Computed values

formula, case, functional, remark, core-level Ni 2p3/2 binding-energy shift (relative to the substrate's own line) [eV], initial-state part of the Ni 2p3/2 shift (relative to the substrate's own line) [eV], final-state (screening) part of the Ni 2p3/2 shift (relative to the substrate's own line) [eV]
"bare NiSi(010), in the setting Pnma, whose b is the shortest axis", "surface Ni atom (bonded to 4 Si, and to Cl of the adsorbate; 0.1 Å above the adsorbate-free surface's top heavy atom; one of 2 alike) beside intact adsorbed PCl3, coverage 0.89 per nm²", r2SCAN ΔSCF on r2SCAN+rVV10 geometries, "its lab check passed, but had no case like this; the thin slab distorts; the surface is metastable, as it has a lower form; at best metastable, as a reacted form is lower", -0.79, -0.75, -0.04